First-principles data

CH3OH adsorbed on the (10-15) surface of ruthenium precovered with 1.2 dmpd per nm², 1.69 nm² cell, dmpd: 2,4-dimethylpentadienyl
functional: rev-vdW-DF2
smallest bond length between O of the adsorbate and Ru of the surface: 2.24 Å
d(C–H) in the adsorbate: 1.10 Å
d(C–O) in the adsorbate: 1.45 Å
d(O–H) in the adsorbate: 1.00 Å